Simulation summary

formula; space group; case; observed; method; bulk modulus K [GPa]
zinc-blende aluminum monophosphide; -; -; bulk modulus 95 GPa; PBE+D3(BJ); 87
WN2 (tungsten dinitride); #194; -; -; PBEsol; 380
6H-zinc(II) sulfide; -; initialized in form 2 of P63mc; ZnS (phase not stated): bulk modulus 77.6 GPa; Stillinger-Weber (force field); 80
ordered YSc0.5Ga0.5N2; #166; -; -; PBE; 172